Calculated properties

## In-Zn-O in the amorphous phase (In:Zn at. ratio 1:2), O atom (bonded to 3 In and 2 Zn; 3.73 Å from the defect) at interstitial H (charge +1; as a hydroxyl; nearest metals Zn at 2.3 Å, In at 2.7 Å, Zn at 2.8 Å, In at 2.9 Å and Zn at 3.0 Å)
LAK on r²SCAN geometries results
remark: such values missed their lab check; a learned potential made the glass; includes a lasting rearrangement of the glass
NQCC C_Q for ¹⁷O: 2.19 MHz

## gas-phase reaction BCl3 + HBr → BBrCl2 + HCl
transition-state theory with Eckart tunneling on r²SCAN-D4//ωB97X-D3(BJ) results
remark: the same calculation in ωB97M-V missed its lab check on rates
log10(k∞/cm³ molecule⁻¹ s⁻¹) at 100 °C: -23.9
log10(k∞/cm³ molecule⁻¹ s⁻¹) at 200 °C: -21.5
log10(k∞/cm³ molecule⁻¹ s⁻¹) at 300 °C: -19.9
log10(k∞/cm³ molecule⁻¹ s⁻¹) at 400 °C: -18.8

## amorphous Ga-Zn oxide (Ga:Zn = 5:1), O atom (bonded to 3 Ga; to 4 Ga without the defect; 2.25 Å from the defect) at an O vacancy (charge +2; the missing O was bonded to 3 Ga; nearest metals Ga at 2.0 Å, Ga at 2.1 Å, Ga at 2.7 Å, Ga at 2.7 Å and Zn at 3.2 Å)
r2SCAN meta-GGA results
remark: not checked against measurements; a learned potential made the glass; without the cell's charged background, about 0.2 eV higher per unit of positive charge; with the core hole its sign may differ
initial-state O 1s core-level binding energy shift relative to the O average in the defect-free film: 0.69 eV
initial-state ΔBE(O 1s) vs. the same atom without the defect: 0.40 eV

## GaAs(110) surface carrying 17.7 adsorbed fluorine atoms per nm², with no adsorbates beforehand, 1.35 nm² cell
r²SCAN+rVV10 results
remark: a rebuilt layer, which a real surface needn't reach; this method missed its lab check on level shifts
valence band maximum of the slab's upper half relative to vacuum: -6.59 eV
local LUMO energy in the slab's upper half (vacuum level as zero): -5.03 eV

## Ga-Zn-O in the amorphous phase (Ga:Zn at. ratio 1:2), Zn atom (bonded to 4 O; 3.72 Å from the defect) at an O vacancy (charge +2; the missing O was bonded to 4 Zn; nearest metals Zn at 2.2 Å, Zn at 2.6 Å, Zn at 2.8 Å, Ga at 3.1 Å and Zn at 3.3 Å)
LAK on r²SCAN geometries results
remark: such values missed their lab check; a learned potential made the glass; includes a lasting rearrangement of the glass
electric quadrupole interaction constant C_Q(⁶⁷Zn): 16.0 MHz

## β-Si3N4(10-10) termination carrying 4.5 NH2 + 4.5 NH per nm², C atom (bonded to 3 H and In; C-In 2.21 Å; one of 2 alike) of intact adsorbed InMe3, coverage 0.76 per nm²
HSE06 ΔSCF on r²SCAN+rVV10 geometries results
remark: not checked against measurements
ΔEB(C 1s) relative to gas-phase TMIn (C bound to 3 H and In): -1.72 eV

## an extra Ga atom in densified amorphous SiO2, charge +1, mean over cells
r2SCAN meta-GGA results
remark: the glass is a bond-switching model
Bader atomic charge of Ga at the TS of the hop: 0.84 e
M_tot (migration transition state): 0.0 μB
closest-atom distance from Ga in the transition-state configuration for migration: 2.20 Å
elastic strain energy of the glass network at the migration transition state: 0.86 eV

## sapphire (Al2O3), Ag atom occupying an Al lattice site, charge +1, spin 1/2, about C1 symmetry, nucleus: Al with 6 O at 1.82 to 1.99 Å, 2.85 Å from the atom with the most spin
PBEsol on HSE06 geometries results
remark: the isotropic part lacks core polarization
a_iso(²⁷Al): -6.54 MHz
²⁷Al dipolar hyperfine coupling b (A∥ = a_iso + 2b): 0.41 MHz

## amorphous InGaZnO_x (In/Ga/Zn molar ratio 1/3/2), O atom (bonded to 1 In, 2 Ga and 1 Zn; to 1 In, 1 Ga and 1 Zn without the defect; 3.60 Å from the defect) at an O vacancy holding two H (charge +2; as one H on metal and a hydroxyl; the missing O was bonded to 2 Ga and 2 Zn; nearest metals Zn at 1.5 Å, Ga at 1.9 Å, Zn at 2.2 Å, Ga at 2.3 Å and Ga at 3.3 Å)
r2SCAN meta-GGA results
remark: such values missed their lab check; a learned potential made the glass
NQCC C_Q for ¹⁷O: -2.32 MHz
quadrupole asymmetry parameter η: 0.86

## amorphous InGaZnO_x (In/Ga/Zn molar ratio 2/1/3), O atom (bonded to 2 In and 1 Zn at 1.88 to 2.09 Å), defect-free, quenched sample 4
LAK on r²SCAN geometries results
remark: such values missed their lab check; a learned potential made the glass
NQCC C_Q for ¹⁷O: 4.97 MHz

## InGaZnO4 quenched into the amorphous state at 3 K ps⁻¹, O atom (neighbours Ga at 1.85 Å (which has 4 O), In at 2.02 Å (5 O), In at 2.13 Å (5 O)), defect-free, quenched sample 8, 1 eV broadening, energy scale calibrated to ZnO's measured peak
r²SCAN with a full core hole results
remark: such values missed their lab check; a learned potential made the glass
O K-edge XANES onset energy at σ = 0.25 Mb: 531.83 eV
O K-edge XAS centroid (528–548 eV): 538.62 eV
position of the 1st of 2 absorption peaks at the O K edge: 533.6 eV
energy of the 2nd of 2 peaks in the O K-edge XANES: 538.4 eV

## clean In-adatom InN(0001)-(2×2) surface, reaction PH3(g) → PH2* + H* (dissociative adsorption; PH2 goes to the In rest atom and H to the In adatom) at an adatom and the nearest rest atom (bare In and bare In), 1.30 nm² cell
transition-state theory on rev-vdW-DF2//r²SCAN+rVV10 results
remark: r2SCAN+rVV10 missed its lab check on barriers; its electronic state is in doubt; the surface has already gained unpaired spins
log10 k_ads→TS (k in s⁻¹) at 400 °C: 8.5
log10 k_ads→TS (k in s⁻¹) at 550 °C: 9.3
log10 k_ads→TS (k in s⁻¹) at 700 °C: 9.8

## orthorhombic Sb2Se3, K interstitial defect
DD-RSH-CAM results
remark: the carriers may be the host's own; a lower state may be missing; a further charge may be stable; this method missed its lab check
only stable charge state: 1 e

## Ni(001)/Pca2_1-Hf0.5Zr0.5O2(001)/Ni(001) junction in short circuit, 6 cation planes thick, ordered alloy, fcc Ni strained to fit the film, abrupt single-domain model, polarization counted from cubic fluorite
r²SCAN+rVV10 results
remark: not checked against measurements
second in-plane principal strain ε2 of the electrode lattice-matched to the film (tension positive): -3.2 %
maximum in-plane principal strain applied to the electrode to match the film (positive for tension): 0.8 %

## amorphous In-Ga-Zn oxide (In:Ga:Zn = 5:1:6), O atom (bonded to 1 In and 3 Zn; 2.79 Å from the defect) at interstitial H (charge -1; as H on metal; nearest metals Zn at 1.6 Å, Zn at 1.7 Å, In at 3.1 Å, In at 3.4 Å and Zn at 3.4 Å)
HSE06 on r²SCAN geometries results
remark: such values missed their lab check; a learned potential made the glass; usually not the lowest form at this charge; includes a lasting rearrangement of the glass
NQCC C_Q for ¹⁷O: 4.13 MHz

## In-Zn-O in the amorphous phase (In:Zn at. ratio 5:1), In atom (bonded to 5 O at 2.05 to 2.20 Å), defect-free, quenched sample 3
LAK on r²SCAN geometries results
remark: such values missed their lab check, which had only other elements; a learned potential made the glass; the sign means little, as η is near 1
nuclear quadrupole interaction constant C_Q(¹¹⁵In): -155 MHz